Compound; Space group; Theory; Result
BaIn3Sn2; C2/m; r2SCAN+rVV10, with independent particles; "Im(ñ) of the film at 193 nm 1.88; refractive index n of the film at 193 nm 0.45"
SrV13O18; P1; r2SCAN+U with the gap of HSE06, with independent particles; "Im(ñ) of the film at 193 nm 0.41; refractive index n of the film at 193 nm 2.22"
Cu3AsTe4; I-42m; r2SCAN, with independent particles; "Im(ñ) of the film at 193 nm 2.06; refractive index n of the film at 193 nm 1.58"
A15 V3As; Pm-3n; r2SCAN, with independent particles; "Im(ñ) of the film at 193 nm 1.93; refractive index n of the film at 193 nm 2.03"
CaAuBi; P6_3mc; r2SCAN, with independent particles; "Im(ñ) of the film at 193 nm 1.95; refractive index n of the film at 193 nm 1.45; absorber thickness for OD = 3 at λ = 193 nm 56 nm"
Ac5Sb4Te; Immm; r2SCAN+rVV10, with independent particles; "Im(ñ) of the film at 193 nm 2.15; refractive index n of the film at 193 nm 1.30"
Pu2Mo2C3; C2/m; r2SCAN, with independent particles; "Im(ñ) of the film at 193 nm 2.24; refractive index n of the film at 193 nm 1.94; absorber thickness for OD = 3 at λ = 193 nm 47 nm"
BaZn3Al2; P6/mmm; r2SCAN, with independent particles; "Im(ñ) of the film at 193 nm 1.81; refractive index n of the film at 193 nm 0.47; absorber thickness for OD = 3 at λ = 193 nm 66 nm"
Hf4Co; Cmcm; r2SCAN, with independent particles; "Im(ñ) of the film at 193 nm 2.10; refractive index n of the film at 193 nm 1.48"
corundum-type indium oxide; R-3c; r2SCAN with the gap of HSE06, with independent particles; "Im(ñ) of the film at 193 nm 0.46; refractive index n of the film at 193 nm 2.21"
Sr7Tl3N2; Cmmm; r2SCAN, with independent particles; "Im(ñ) of the film at 193 nm 1.23; refractive index n of the film at 193 nm 1.00; absorber thickness for OD = 3 at λ = 193 nm 91 nm"
In3GaSb4; P-43m; r2SCAN, with independent particles; "Im(ñ) of the film at 193 nm 2.19; refractive index n of the film at 193 nm 0.66"
C14 Laves phase DyMg2; P6_3/mmc; r2SCAN, with independent particles; "Im(ñ) of the film at 193 nm 1.80; refractive index n of the film at 193 nm 0.50"
Ba2GdO4; I4/mmm; r2SCAN, with independent particles; "Im(ñ) of the film at 193 nm 0.88; refractive index n of the film at 193 nm 2.29; absorber thickness for OD = 3 at λ = 193 nm 119 nm"
YTiN2; R-3m; r2SCAN, with independent particles; "Im(ñ) of the film at 193 nm 1.94; refractive index n of the film at 193 nm 2.35; absorber thickness for OD = 3 at λ = 193 nm 53 nm"
Sr3Zr2O7; Cmcm; r2SCAN with the gap of HSE06, with independent particles; "Im(ñ) of the film at 193 nm 0.52; refractive index n of the film at 193 nm 2.66"
CaCd4In; P6/mmm; r2SCAN, with independent particles; "Im(ñ) of the film at 193 nm 1.49; refractive index n of the film at 193 nm 0.38; absorber thickness for OD = 3 at λ = 193 nm 81 nm"
Sc2SiSe; Cmcm; r2SCAN, with independent particles; "Im(ñ) of the film at 193 nm 2.19; refractive index n of the film at 193 nm 1.97"
LaAu; Cmcm; r2SCAN, with independent particles; "Im(ñ) of the film at 193 nm 1.86; refractive index n of the film at 193 nm 1.73"
Fe5Ir; Cmmm; r2SCAN, with independent particles; "Im(ñ) of the film at 193 nm 1.97; refractive index n of the film at 193 nm 1.14; absorber thickness for OD = 3 at λ = 193 nm 57 nm"
CuAlCl4; P-42c; r2SCAN with the gap of HSE06, with independent particles; "Im(ñ) of the film at 193 nm 0.29; refractive index n of the film at 193 nm 1.98"
CrIr3; P-6m2; r2SCAN, with independent particles; "Im(ñ) of the film at 193 nm 2.36; refractive index n of the film at 193 nm 1.05; absorber thickness for OD = 3 at λ = 193 nm 47 nm"
Ho2PdTl2In6; P4/mmm; r2SCAN, with independent particles; "Im(ñ) of the film at 193 nm 1.97; refractive index n of the film at 193 nm 0.80; absorber thickness for OD = 3 at λ = 193 nm 58 nm"
CuCrO2; P63/mmc; r2SCAN+U with the gap of HSE06, with independent particles; "Im(ñ) of the film at 193 nm 1.32; refractive index n of the film at 193 nm 2.02"